## non-crystalline InGaZnO4 formed by cooling at 3 kelvin per picosecond, O atom (bonded to 2 In and 1 Zn; 3.64 Å from the defect) at an O vacancy holding one H (charge +1; as H on metal; the missing O was bonded to 2 Ga and 1 Zn; nearest metals Ga at 1.8 Å, Ga at 2.0 Å, Zn at 2.7 Å, Zn at 2.9 Å and Zn at 3.2 Å)
r²SCAN results
remark: such values missed their lab check; a learned potential made the glass
¹⁷O quadrupole coupling C_Q (eQV_zz/h): 4.69 MHz
asymmetry ηQ of the quadrupole coupling tensor: 0.54

## amorphous In-Ga-O with In:Ga = 2:1, O atom (bonded to 3 In and 1 Ga; 3.43 Å from the defect) at interstitial H (charge +1; as a hydroxyl; nearest metals Ga at 2.5 Å, Ga at 2.6 Å, Ga at 2.6 Å, In at 2.8 Å and In at 2.9 Å)
LAK on r2SCAN geometries results
remark: such values missed their lab check; a learned potential made the glass
¹⁷O quadrupole coupling C_Q (eQV_zz/h): 1.31 MHz

## amorphous-phase Ga2O3, O atom (bonded to 3 Ga; 3.86 Å from the defect) at interstitial H (charge -1; as a hydroxyl; nearest metals Ga at 2.4 Å, Ga at 2.7 Å, Ga at 2.8 Å, Ga at 2.9 Å and Ga at 3.1 Å)
r²SCAN results
remark: such values missed their lab check; a learned potential made the glass; metals trap two of the electrons, and in HSE06 such forms are almost never as stable as charge +1; the sign means little, as η is near 1
¹⁷O quadrupole coupling C_Q (eQV_zz/h): -4.70 MHz
asymmetry ηQ of the quadrupole coupling tensor: 0.91

## amorphous indium gallium zinc oxide with an atomic ratio of In:Ga:Zn = 4:2:3, O atom (bonded to 2 In and 2 Zn; 2.95 Å from the defect) at interstitial H (charge -1; as a hydroxyl; nearest metals Ga at 2.2 Å, Zn at 2.2 Å, Ga at 2.5 Å, Zn at 2.6 Å and In at 3.1 Å)
r²SCAN results
remark: such values missed their lab check; a learned potential made the glass; metals trap two of the electrons, and in HSE06 such forms are almost never as stable as charge +1; includes a lasting rearrangement of the glass
¹⁷O quadrupole coupling C_Q (eQV_zz/h): -2.51 MHz
asymmetry ηQ of the quadrupole coupling tensor: 0.62

## amorphous indium gallium zinc oxide with an atomic ratio of In:Ga:Zn = 1:3:2, O atom (bonded to 2 Ga and 2 Zn at 1.89 to 2.12 Å), quenched structure 3, no defects
r2SCAN with semicore states results
remark: such values missed their lab check; a learned potential made the glass
¹⁷O quadrupole coupling C_Q (eQV_zz/h): -3.69 MHz

## amorphous In-Zn-O with In:Zn = 1:3, O atom (bonded to 1 In and 3 Zn; 3.89 Å from the defect) at an O vacancy (charge 0; the missing O was bonded to 1 In and 3 Zn; nearest metals Zn at 1.4 Å, Zn at 1.8 Å, In at 2.0 Å, Zn at 2.5 Å and Zn at 3.1 Å)
r²SCAN results
remark: such values missed their lab check; a learned potential made the glass; the structure isn't a minimum in HSE06
¹⁷O quadrupole coupling C_Q (eQV_zz/h): 2.68 MHz
asymmetry ηQ of the quadrupole coupling tensor: 0.41